Calculated properties

crystal & symmetry & system & method & interatomic distance of the most elongated Ga-As neighbor pair at 17.5% applied shear strain [Å] & interatomic distance of the most elongated Ga-As neighbor pair at 21% applied shear strain [Å] & interatomic distance of the most elongated Ga-As neighbor pair at 24.5% applied shear strain [Å] & interatomic distance of the most elongated Ga-As neighbor pair at 28% applied shear strain [Å] & interatomic distance of the most elongated Ga-As neighbor pair at 31.5% applied shear strain [Å] & interatomic distance of the most elongated Ga-As neighbor pair at 35% applied shear strain [Å] \\
\hline
GaAs & F-43m & under a constant hydrostatic tension of 2 GPa, in shear on (111) along [11-2], other stresses relaxed, stress and strain counted from the hydrostatic state & DFT-r2SCAN & 2.509 & 2.521 & 2.534 & 2.548 & 2.559 & 2.571 \\